Calculated properties

MoNb2TaC4 (Pmmm) by DFT (PBEsol) => calculated band gap 0.00 eV
wurtzite MgTe by DFT (PBEsol) (remark: doubtful: two programs disagree under PBEsol) => CTE ∥ c at 300 K 0.697 ×10⁻⁶ K⁻¹
Sr3CaCl8 (I4/mmm) by HSE12s => calculated Eg^dir 6.617 eV, G_VRH 13.87 GPa, Young's modulus (Voigt–Reuss–Hill average) 37.10 GPa, c11 77.02 GPa, c12 18.50 GPa, c13 18.42 GPa
ZnIn2SnP4 (I-42m) by HSE12s => hole effective mass (harmonic mean over directions) 0.201 m₀
In3GaTeS3 (Pm) by DFT (PBEsol) => formation energy per atom -0.44 eV/atom
Zr2SbS (R3m), on the lattice of Ti2SbS by DFT-LDA => density of electronic states g(E) within roughly 0.2 eV on either side of the Fermi level 0.486 states/eV per atom, Fermi-surface average of vF 5.828 10⁵ m/s
Ga2AlNP2 (I-4m2) by MN15-L => hole effective mass (harmonic mean over directions) 0.335 m₀
HfTi2InC (P4/mmm) by HSE06 hybrid DFT => mean atomic volume 16.1 Å3/atom